DFT results

## Tl4S3 (space group P2_1/c, No. 14)
r²SCAN+rVV10 results
modulus of rigidity: 10.2 GPa
elastic modulus (E): 27.4 GPa
ν: 0.34
volumetric mass density: 7.82 g/cc
B: 27.2 GPa
universal anisotropy index A^U: 1.1
observed: density 7.8 g/cm³ (monoclinic)

## RbNaF2 (space group P4/nmm, No. 129)
r²SCAN shifted to the HSE06 gap results
photon energy hν at the 1 per micron onset of direct absorption: 7.82 eV
calculated E_onset − E_g: 0.07 eV
photon energy hν at the 10 per micron onset of direct absorption: 8.58 eV
α at 589 nm (direct transitions only): 0.00 per μm
ideal solar cell efficiency η (thickness L = 0.5 μm, direct absorption): 0.0 %

## NbRuGa (space group P6_3/mmc, No. 194)
DFT-r2SCAN results
ε_1 at 633 nm: -2.0
absorptive part ε_2 of the complex permittivity for 633 nm light: 26

## C15H9N3O2 (space group P-1, No. 2)
r²SCAN+rVV10 results
44 component of the elastic stiffness tensor in Voigt notation: 10.8 GPa
55 component of the elastic stiffness tensor in Voigt notation: 5.4 GPa
66 component of the elastic stiffness tensor in Voigt notation: 4.8 GPa
14 component of the elastic stiffness tensor in Voigt notation: 0.4 GPa
15 component of the elastic stiffness tensor in Voigt notation: 1.3 GPa
16 component of the elastic stiffness tensor in Voigt notation: -0.1 GPa